Simulation summary

Compound & Symmetry & Method & Remark & Result \\
\hline
Sr2La2O5 & Cmce & HSE06 & - & total magnetic moment per atom 0.00 μB/atom \\
monoclinic CdAg4Ge2S7 (0 1 0) surface & Cc & r2SCAN+rVV10 & perhaps lowered by a distortion & surface energy 0.56 J m-2 \\